DFT results

monoclinic AlPSe (P21/m, no. 11) by r²SCAN+rVV10 => bulk modulus 22 GPa
tetragonal Y5RuCu4 (P4/mmm, no. 123) by r2SCAN meta-GGA => bulk modulus 81 GPa
tetragonal Sc5PdAl4 (P4/mmm, no. 123) by r2SCAN meta-GGA => bulk modulus 88 GPa
wurtsalt ZnZrN2 (P3m1) by r2SCAN meta-GGA => bulk modulus 193 GPa
KIr4O8 (I4/m) by r2SCAN meta-GGA => bulk modulus 149 GPa
tetragonal MnCoGe4 (I4/m, no. 87) by r2SCAN meta-GGA => bulk modulus 100 GPa
FeCo2Sn3 (Pmma) by r2SCAN meta-GGA => bulk modulus 102 GPa
monoclinic La6GeAs2Se3 (C2/m, no. 12) by r²SCAN+rVV10 => bulk modulus 71 GPa
CrI3 (R-3) by r²SCAN+U+rVV10 => bulk modulus 17 GPa
orthorhombic TiCo5 (Cmmm, no. 65) by r2SCAN meta-GGA => bulk modulus 194 GPa
tetragonal Ce2WN4 (I4/mmm, no. 139) by r2SCAN meta-GGA => bulk modulus 203 GPa
tetragonal Ni9SnSb2 (P4/mmm, no. 123) by r2SCAN meta-GGA => bulk modulus 188 GPa
SrAu2S2 (I41/amd) by r²SCAN+rVV10 => bulk modulus 46 GPa
monoclinic Bi3TiNbO9 (bismuth titanate niobate) (P21, no. 4) by r2SCAN meta-GGA => bulk modulus 74 GPa
Ag2CdGeS4 (Pmn21) by r2SCAN meta-GGA => bulk modulus 59 GPa
monoclinic C14H20CoSi2 (P21, no. 4) by r²SCAN+rVV10 => bulk modulus 10 GPa
SrAg2GaSn (I4mm) by r2SCAN meta-GGA => bulk modulus 60 GPa
orthorhombic Gd3NbO7 (Pnma, no. 62) by r2SCAN meta-GGA => bulk modulus 134 GPa
Zn3V2O8 (Cmce) by r2SCAN meta-GGA => bulk modulus 131 GPa; vs measured: bulk modulus = 120 GPa (298 K, X-ray diffraction)
MnFe6Co (R-3m) by r2SCAN meta-GGA => bulk modulus 166 GPa
orthorhombic Mg2Hg (Pnma, no. 62) by r2SCAN meta-GGA => bulk modulus 52 GPa
orthorhombic Ba2SrAs4 (Fdd2, no. 43) by r²SCAN+rVV10 => bulk modulus 38 GPa
Ce3MgAlS7 (P63) by r2SCAN meta-GGA => bulk modulus 57 GPa
Nb4Rh5Zn (P4/mmm) by r2SCAN meta-GGA => bulk modulus 227 GPa